DFT results

| crystal | symmetry | functional | remark | mixing enthalpy with respect to P63/mmc ScZnSn and P63/mmc ScCdSn [meV per atom] |
|---|---|---|---|---|
| Cd1 Sc2 Sn2 Zn1 | Amm2, no. 38 | rev-vdW-DF2 | doubtful: it includes the strain energy of another functional's geometry | 16.45 |